Simulation summary

A (010)-oriented slab of lead telluride (slab thickness of about 8 Å) was studied in HSEsol, where its EA equals 4.12 eV.

A (11-20) slab of ordered ZnS<sub>0.5</sub>Se<sub>0.5</sub> (R3m) (slab thickness = 7.8 Å) was studied in PBEsol, where its ionisation energy equals 5.87 eV.

Within PET-OMAD-S (machine-learned potential), the (11-20) surface of ZrWC2 (P-6m2) (9.1 Å film) is found to have an E<sub>surf</sub> of 2.66 J m⁻².

HfTi<sub>2</sub>N<sub>3</sub> (Immm) was studied in PBE, where its density of electronic states g(E) within roughly 0.4 eV on either side of the Fermi level equals 0.402 states/eV per atom.

PtPdGeSi (Pmc2<sub>1</sub>) was studied in PBEsol, where its density of electronic states g(E) within roughly 0.2 eV on either side of the Fermi level equals 0.255 states/eV per atom.

lithium aluminum oxide (P4<sub>1</sub>2<sub>1</sub>2) was studied in B3LYP, where its calculated largest energy gap near the Fermi level equals 6.782 eV and its calculated E<sub>LUMO</sub> − E<sub>HOMO</sub> equals 6.782 eV.

Within PBE, a (11-20) slab of CuPt-ordered In<sub>0.5</sub>Ga<sub>0.5</sub>Sb (slab thickness = 8.9 Å) is found to have an ionisation energy of 4.52 eV.

Within PBEsol, the (11-20) surface of CuPt-ordered InAlP2 (R3m) (6.1 Å film) is found to have an EA of 4.86 eV.

Within PBEsol, Sr<sub>Rb</sub> in CsRbNiF<sub>6</sub> (F-43m) (substitution level 1/4) is found to have a total spin magnetic moment of the cell of 1 μ_B and a largest on-site spin moment of 0.180 μ_B.

Within r2SCAN, Sb substituting for Si (4-fold site) in HfSi2N4 (Imma) (12.5% Sb) is found to have a calculated E<sub>LUMO</sub> − E<sub>HOMO</sub> of 0.000 eV.

Within PBEsol, a (100) slab of orthorhombic ruthenium diboride (slab thickness = 5.7 Å) is found to have an E<sub>surf</sub> of 2.88 J m⁻².

A (110) slab of ordered SrSe<sub>0.5</sub>S<sub>0.5</sub> (P4/mmm) (slab thickness = 9.3 Å) was studied in LDA (remark: doubtful: it includes the strain energy of another functional's geometry), where its E<sub>surf</sub> equals 0.56 J m⁻².